DFT results

gas-phase reaction SnH3(NEt2) → SnH2 + HNEt2 by transition-state theory on CCSD(T)//PBE0-D3(BJ) (remark: not checked against measurements) => log10 of the high-pressure rate constant in s⁻¹ (200 °C) -6.8, log10 of the high-pressure rate constant in s⁻¹ (300 °C) -3.3, log10 of the high-pressure rate constant in s⁻¹ (400 °C) -0.8
α-quartz SiO2 (P3221), interstitial Cu, in its lowest form at each charge by hybrid DFT (HSE06) (remark: a doubtful state; it may have changed its form; not checked against measurements) => transition level above the valence band top at +2% biaxial strain in the (001) plane (+1/-1) 5.530 eV
clean (0001) facet of Ru, reaction CH3O3S* + H2 → MeSO3H + H* at a full inhibitor layer of methanesulfonic acid (bound by MeSO3H → CH3SO3* + ½ H2; 5.7 per nm²), 1.57 nm² supercell by r2SCAN+rVV10 (remark: this method missed its lab check on layers' densities and losses; the reference surface relaxed to a lower form) => reaction energy (from the separated reactants to the adsorbed products) 0.70 eV, reaction energy (from the separated reactants to the separated products) 2.10 eV, desorption energy of the gaseous product 1.40 eV
the aqueous equilibrium [VOCl2(H2O)3]⁺ ⇌ [VOCl2(OH)(H2O)2] + H⁺ by ωB97M-V/C-PCM//B3LYP-D4 with no outer waters and a literature proton hydration energy (remark: the same calculation in ωB97M-V/SMD missed its lab check) => pKa at 25 °C -19.0
CuAu-I AlGaAs2, point defect B_i, atomically ordered alloy, growth limit most favourable to defect formation, boron chemical potential of -0.09 eV measured from the element by r2SCAN with HSE06 band edges (remark: a lower state may be missing; not checked against measurements) => formation energy with Fermi level in mid gap 4.15 eV
4H-silicon carbide, Va_C-Ti_Si, 4H polytype, charge -1, spin 1/2, on the hexagonal site of C and the quasi-cubic site of Si, about Cs symmetry, nucleus: Si with 4 C at 1.88 to 1.89 Å, 5.18 Å from the atom with the most spin, mean of 2 alike by r2SCAN on HSE06 geometries (remark: the isotropic part lacks core polarization) => isotropic ²⁹Si hyperfine coupling a -31.5 MHz, axial ²⁹Si hyperfine coupling b (A∥ = a + 2b) -3.34 MHz
a-HfO2 with a surface OH coverage of 6.7 per nm², reaction O-[C5H13O2Si]* + Hf(OtBu)4 → O-Hf(OtBu)3* + [C5H13O2Si]OtBu* (Hf(OtBu)4 = tetrakis(tert-butoxo)hafnium) at a full inhibitor layer of trimethoxy(propyl)silane (bound by Si(nPr)(OMe)3 + H* → SiC5H13O2* + CH4O; 2.5 per nm²), 1.19 nm² slab cell, gas phase at 10 Pa by transition-state theory on rev-vdW-DF2//r2SCAN+rVV10 (remark: not checked against measurements; a higher saddle may lie on the way; an unconfirmed saddle; crowded by its periodic images; one patch of a glass that a learned potential made; with estimated vibrations) => Arrhenius activation energy of the reaction from the adsorbed state (250 °C) 3.34 eV, log10 of the rate constant of the reaction from the adsorbed state in s⁻¹ (250 °C) -23.4, log10 of the forward rate per site in s⁻¹, ignoring the reverse reaction (250 °C) -33.5
OH/NH-covered β-Si3N4(0001), with 6.0 OH nm⁻² and 6.0 NH nm⁻², (dimethylamino)trimethylsilane adsorbed, 1.50 nm² supercell by rev-vdW-DF2//r2SCAN+rVV10 (remark: not checked against measurements; the slab has a lower form) => molecular adsorption energy (negative if bound) -0.92 eV
reaction NH2* + O* → NH* + OH* on the Pt(111) surface by harmonic transition-state theory on RPBE//rev-vdW-DF2 => log10 of the forward rate constant in s⁻¹ (200 °C, per site at unit coverages) 4.3, log10 of the forward rate constant in s⁻¹ (300 °C, per site at unit coverages) 5.9, log10 of the forward rate constant in s⁻¹ (400 °C, per site at unit coverages) 6.9, log10 of the backward rate constant in s⁻¹ (300 °C, per site at unit coverages) 4.7
C at the coincidence interface of Rh(111) with O-terminated α-quartz SiO2(0001), one solute atom per 0.81 nm², matched at 13:4 surface cells, rotated by 13.9°, SiO2 strained by -1.5% and -1.5% by DFT (r2SCAN) (remark: not checked against measurements; an idealized interface, with no sites tried inside the SiO2; the host has moments that may be an artifact; the fracture surfaces are metastable; the bare oxygen-rich face may have a lower form) => free-surface segregation energy from an interstitial site in bulk Rh (negative if bound) (solute on the Rh fracture surface) -1.35 eV
gaseous MoF2⁺, quartet, cation of: molybdenum difluoride by ωB97M-V//ωB97X-D3(BJ) => electronic energy of the doublet relative to the quartet 0.23 eV
one silver atom incorporated on the nickel sublattice of NiSi at 0.3 Å below the Ni/Si-terminated (111) face, lattice parameters b < a < c by rev-vdW-DF2 => height of Ag above the clean surface's top atoms 0.43 Å, displacement of Ag from the lattice site 0.76 Å, distance from Ag to the nearest Si 2.50 Å, distance from Ag to the nearest Ni 2.75 Å, Bader charge of Ag -0.23 e, largest displacement of a host atom 0.40 Å
pair of neutral Br and Hf atoms in vacuum, lowest-lying state found, measured from the free-atom dissociation limit by scalar-relativistic Hartree-Fock (remark: not checked against measurements) => interaction energy (0.8 Å apart) 517.0 eV, interaction energy (0.9 Å apart) 322.5 eV, interaction energy (1 Å apart) 206.9 eV
atomic O adlayer on the Mo/Si-terminated (110) surface of tetragonal MoSi2, surface cell area 1.25 nm² by harmonic free energies on rev-vdW-DF2 (remark: not checked against measurements; rough, and ignores reactions; a lower bound, as no denser layer was counted) => equilibrium coverage (200 °C, under 10 Pa of O2) 16.8 per nm², equilibrium coverage (300 °C, under 10 Pa of O2) 16.8 per nm², equilibrium coverage (400 °C, under 10 Pa of O2) 16.8 per nm²
tetragonal strontium titanate (I4/mcm), point defect Al_Ti, charge -1, atom: O with 1 Ti at 1.92 Å, 1 Al at 1.93 Å and 4 Sr at 2.69 to 2.77 Å, 1.9 Å from the defect by PBEsol ΔSCF on r2SCAN geometries (remark: such values missed their lab check) => core-level O 1s binding-energy shift (relative to the same site in the perfect crystal) -0.01 eV, core-level O 1s binding-energy shift (relative to the mean over O's sites in the perfect crystal) 0.00 eV
formation of Al(CH3CH(CH2)CH3)* and Cl* from Al(CH3CH(CH2)CH3)Cl* on the IrAl(110) surface terminated by aluminum and iridium by rev-vdW-DF2 (remark: this method missed its lab check) => activation barrier from the adsorbed reactant 0.23 eV
gas-phase reaction WBr5 + H2 → WHBr4 + HBr by transition-state theory on ωB97M-V (remark: not checked against measurements; spin-orbit coupling is treated only roughly) => log10 of the rate per molecule in s⁻¹ under 100 Pa of the co-reactant (200 °C) -6.5, log10 of the rate per molecule in s⁻¹ under 100 Pa of the co-reactant (300 °C) -4.8, log10 of the rate per molecule in s⁻¹ under 100 Pa of the co-reactant (400 °C) -3.6
Ge(100)-(2×1), with one H on each dimer atom, band of the symmetric N-C stretch of CH3 bonded to N (mixed with the rock of CH3 bonded to N; 3 modes per cell) at the reacting site after the step Ge-H* + Hf(NMe2)4 → Ge-Hf(NMe2)3* + HNMe2, 1.3 nm² cell by DFT (PBEsol) (remark: not checked against measurements; the product may have lower forms) => infrared intensity (per cell, field normal to the surface) 16 km/mol
triclinic Ge4Se3S (P-1), point defect Cu_i, ordered alloy, chemical potentials referenced to the elemental phases by r2SCAN+rVV10 with HSE06 band edges (remark: a lower state may be missing; not checked against measurements) => formation energy with Fermi level in mid gap 0.81 eV, most stable charge with Fermi level in mid gap 1 e
amorphous InGaZnO4 of low density (5.53 g/cm³), In atom (bonded to 6 O at 2.06 to 2.40 Å), defect-free, quenched sample 6 by DFT (r2SCAN) (remark: such values missed their lab check, which had only other elements; a learned potential made the glass) => quadrupole coupling C_Q of ¹¹⁵In 206 MHz, field-gradient asymmetry η 0.82
amorphous 1:3:2 indium-gallium-zinc oxide, Ga atom (neighbours O at 1.81, 1.84, 1.85 and 1.90 Å; nearest metal Ga at 2.81 Å; 4.28 Å from the defect) at interstitial H (charge 0; as H on metal; nearest metals Zn at 1.7 Å, Ga at 2.8 Å, Ga at 2.8 Å, Zn at 3.0 Å and Zn at 3.1 Å) by DFT (r2SCAN) (remark: a learned potential made the glass; the structure isn't a minimum in HSE06; this method's Ga and In couplings were 30 to 70% too small in two measured radicals; the isotropic part lacks core polarization; this form is never the stable one in HSE06) => isotropic ⁶⁹Ga hyperfine coupling 33.5 MHz, principal ⁶⁹Ga hyperfine value (smallest in size) 30.3 MHz, principal ⁶⁹Ga hyperfine value (middle in size) 30.9 MHz, principal ⁶⁹Ga hyperfine value (largest in size) 39.4 MHz
gaseous InCl2(OEt), name: dichloro(ethoxo)indium by r2SCAN-D4//ωB97X-D3(BJ) (remark: not checked against measurements; the ion is at best metastable) => adiabatic ionization energy 9.15 eV
RP Ba3Ti2O7, (001)-oriented single-domain I4/mmm film, misfit strain u_m = -2%, parent RP axes ordered a ≤ b, 0 K, fixed-strain boundary conditions by r2SCAN+rVV10 with PBEsol's Born charges and ε∞ (remark: this method missed its lab check) => mean static permittivity 206, static permittivity normal to the film 34.9, static permittivity along a 291, static permittivity along b 291, static permittivity along c 34.9
the reaction SiH4* → SiH3* + H* on Si-terminated Mo5Si3(110) by harmonic transition-state theory on RPBE//rev-vdW-DF2 (remark: it probably has a faster way to split; only an estimate, as no saddle converged) => log10 of the forward rate constant in s⁻¹ (200 °C) 10.7, log10 of the forward rate constant in s⁻¹ (300 °C) 11.1, log10 of the forward rate constant in s⁻¹ (400 °C) 11.4, log10 of the backward rate constant in s⁻¹ (300 °C, per site at unit coverages) 5.0, log10 of the reaction probability per collision from the gas (300 °C) -0.6